DFT results

iridium copper boride Ir4CuB3 (space group Pmmm, #47) / DFT-r2SCAN / bulk modulus B: 282 GPa
palladium platinum germanide PdPtGe2 (space group P21/m, #11) / DFT-r2SCAN / V/N: 16.3 Å3/atom
barium ruthenium oxide BaRu2O6 (space group P-31m, #162) / DFT-r2SCAN / theoretical bandgap energy: 0.91 eV
YPaRh2 intermetallic (space group Fm-3m, #225) / DFT-r2SCAN / maximum magnetic moment on an individual atom: 0.30 μ_B / magnetization: 0.06 T / absolute spin polarisation at the Fermi level: 27 %
KGe2VO6 (space group C2/c, #15) / r2SCAN+U / theoretical smallest direct gap: 1.44 eV
sodium zinc oxide Na3Zn2O4 (space group Pnnm, #58) / r2SCAN+rVV10 / V/N: 12.1 Å3/atom
LiNi3O4 (space group C2/m) / r2SCAN+U+rVV10 / theoretical smallest direct gap: 0.64 eV
rhombohedral Sb2Se3 / the study of doping limits (r2SCAN+rVV10, against HSE06's band edges) / p-type doping limit relative to the valence band maximum: -0.48 eV / E_C − E_F at the n-type doping limit: 0.06 eV
ordered CdSiSb0.5As1.5 (space group C2, #5) / r2SCAN+rVV10 / E_f: -0.12 eV/atom
La3PI3(100) surface (space group I4132, #214) / DFT-r2SCAN / γ_surf: 0.41 J/m^2
copper nickel vanadium oxide Cu8NiV7O32 (space group Cm, #8) / r2SCAN+U+rVV10 / modulus of rigidity: 45 GPa / Young's modulus: 111 GPa
K4OI2 (space group I4/mmm, #139) / DFT-r2SCAN / theoretical bandgap energy: 1.80 eV